1. (010) BaSrCrO4 surface [#11], 14.4 Å film: HISS ionisation energy 5.81 eV
2. Ti2W5C3N4 [#156], point defect O_N (site 3 of 4), 8.33% O: PBEsol N(E) within ~0.4 eV of EF 0.373 states/eV per atom
3. Ti2SnO6 [#162]: SevenNet-0 (machine-learned potential) C44 103.5 GPa, polycrystalline Poisson's ratio ν (Hill average) 0.301, polycrystalline longitudinal sound velocity 7.741 km s⁻¹, transverse sound velocity vt of the polycrystalline aggregate 4.130 km s⁻¹, θD from the mean sound velocity 616.3 K
4. Ga5NPAs3 [#8], point defect H_i^0, 30-atom cell: r²SCAN calculated largest eigenvalue gap in the neighborhood of the Fermi level 0.353 eV, calculated energy separation between the highest filled and lowest empty states 0.000 eV
5. (100) CrRh surface [#65], 8.6 Å film: PBEsol work function Φ 4.83 eV
6. Ba3Cr2O8 [R-3m], La substituting for Ba (6-fold site), 1 in 6: r²SCAN a 5.740 Å, lattice parameter c 21.06 Å, average nearest-neighbor distance at the 6-coordinate dopant site 2.559 Å, ΔV_atom/V_atom -1.790 %
7. AlSb [P42/mnm]: HISS+SOC calculated electronic band gap 1.32 eV; vs measured: AlSb (zincblende, F-43m): band gap 1.58 eV (300 K)
8. Ca3SeC3 [#187]: MGGAC median of the optical transition energies 6.264 eV